Calculated properties

Q: What does LDA give for a (001)-oriented rock-salt lead telluride surface (Fm-3m, cubic) (13.1 Å film)?
A: The ionization potential is 4.94 eV.
In the lab, PbTe (Fm-3m) shows an ionisation energy of 4.9 eV (photoemission threshold).

Task: estimate the RPBE result for the (11-20) surface of Ga2NAs (P3m1) (5.4 Å film).
Answer: ionization potential 4.97 eV